Calculated properties

HSE06 gives NaCsH2I4 (space group I422, #97) a calculated band gap of 3.8 eV.

SevenNet-0+D3(BJ) (machine-learned potential) gives AgK4RbSb2 (space group R-3m, #166) a bulk modulus of 17 GPa.

PBEsol gives Pb4SnS2Te3 (space group Cm, #8) a density of 7.813 g/cm³, a mean distance to the nearest neighbour of 3.054 Å, a lattice constant a of 7.582 Å, a lattice constant b of 4.379 Å, a lattice constant c of 18.03 Å and a β of the conventional cell of 98.07 °.

SCAN predicts that GaIrV6 (space group Pm-3, #200) has a volume of 13 Å³ per atom.

HSE06 gives Ca2SF2 (space group P-3m1, #164) (remark: without LO-TO splitting) a top optical phonon of 330 cm⁻¹.

PBEsol predicts that CaZn5O6 (space group C222) has a transverse speed of sound in a polycrystal of 2.499 km/s and an elastic Debye temperature of 362.2 K.

HSE06 gives Ba4Zn2SbAsBi2 (space group Cm) a calculated smallest direct gap of 0.665 eV.

HISS predicts that Ti2Co (space group I4/mmm) (at 8 GPa) has a net moment of 0.1 μB per atom.

HSE06+D3 predicts that BaAs2O4 (space group R-3m) (remark: without LO-TO splitting) has a top optical phonon of 866 cm⁻¹.

TM predicts that Al3GaN2As2 (space group P3m1, #156) has a density of states within about 0.2 eV of the Fermi level of 0.082 states/eV per atom.

PET-OMat-S (machine-learned potential) gives Fe4CaSrGe4 (space group Cmmm, #65) a shear modulus (Hill average) of 45.58 GPa, a Young's modulus (Hill average) of 110.4 GPa, a Poisson's ratio (Hill average) of 0.211, a longitudinal speed of sound in a polycrystal of 4.517 km/s, a transverse speed of sound in a polycrystal of 2.733 km/s and an elastic Debye temperature of 346.7 K.

PET-OMat-S (machine-learned potential) gives LaAlTe2 (space group Pm) (-2.4% uniaxial strain along [001]) a volume of 29 Å³ per atom.

r²SCAN gives Ga2PdLaSi (space group Imm2, #44) an energy of formation of -0.8 eV per atom.

PBEsol predicts that Al2Ga2P3Sb (space group R3m, #160) has a lowest optical phonon at the zone centre (negative if imaginary) of 45.39 cm⁻¹.

SOGGA11 gives Sr4PbTe5 (space group I4/m) a volume of 37 Å³ per atom.

B3LYP+SOC gives HgCd2MgS4 (space group I-42m, #121) (ε_biax = +1% in the (001) plane) a calculated smallest direct gap of 2.380 eV.